Computed values

Crystal, Space group, Case, Functional, Remark, Result
4H-silicon carbide, -, "(F_C–v_C) defect complex, C h site and C k site, spin polarization 1 μB at q=+2, 0 μB at q=+1, metastable atomic arrangement at q=+2", r2SCAN meta-GGA, it has rearranged away from the named sites, "configuration coordinate displacement ΔQ for the +2/+1 transition 1.92 amu^½ Å; largest atom displacement on changing charge state, +2/+1 0.22 Å"
wurtzite AlN, P63mc, "Zn on Al's site next to interstitial H, net spin 1 μB at charge +1 and 0 μB at charge 0", DD-r²SCAN, -, "configuration coordinate displacement ΔQ for the +1/0 transition 1.49 amu^½ Å; largest atom displacement on changing charge state, +1/0 0.14 Å"
β-Si3N4, P63/m, "Al on Si's site next to Si on N's site, on the N site with 3 Si neighbours at a mean 1.73 Å, net spin 0 μB at charge 0 and 1 μB at charge -1, in a metastable form at charge -1", HISS, one charge is never the lowest (negative U); the pair isn't bound at some charges, "configuration coordinate displacement ΔQ for the 0/-1 transition 3.60 amu^½ Å; largest atom displacement on changing charge state, 0/-1 0.58 Å"
cubic yttria, "Ia-3, cubic", "point defect O_i, total magnetic moment 1 μB for q = +1 and 0 μB for q = 0", r2SCAN meta-GGA, -, "configuration coordinate displacement ΔQ for the +1/0 transition 4.01 amu^½ Å; largest atom displacement on changing charge state, +1/0 0.55 Å"